Simulation summary

1. Li₂CuScO₄ (space group #119): r²SCAN electron effective mass 0.66 m₀
2. CsK₂MgF₅ (space group #71): r²SCAN electron effective mass 0.61 m₀
3. Zn₃GeTe₂F₆ (space group #5): r²SCAN electron effective mass 0.22 m₀
4. TlY(SO4)2 (space group C2/m): r²SCAN electron effective mass 0.73 m₀
5. Li3In(PO4)2 (space group C2/m): r²SCAN electron effective mass 0.61 m₀
6. K2PbCd2Te4 (space group C2/m): r2SCAN+rVV10 electron effective mass 0.34 m₀
7. Cs2Se5 (space group C2/m): r2SCAN+rVV10 electron effective mass 0.52 m₀
8. Na2HgCl4 (space group Cmmm): r2SCAN+rVV10 electron effective mass 0.54 m₀
9. Cd(CH₄N₂S)₂(SCN)₂ (space group #2): r2SCAN+rVV10 electron effective mass 2.50 m₀
10. CsGa(SO₄)₂ (space group #147): r²SCAN electron effective mass 0.65 m₀
11. Ba₃GeSe₄ (space group #6): r2SCAN+rVV10 electron effective mass 0.64 m₀
12. Ba₂AgPuO₆ (space group #87): r²SCAN electron effective mass 9.10 m₀
13. Y₂MgCoO₆ (space group #148): r2SCAN+U electron effective mass 11.00 m₀
14. NaCrP₂Se₆ (space group #5): r2SCAN+rVV10 electron effective mass 1.80 m₀
15. C₁₂H₈BrFO (space group #9): r2SCAN+rVV10 electron effective mass 4.40 m₀
16. SrN₂I₂ (space group #12): r2SCAN+rVV10 electron effective mass 0.84 m₀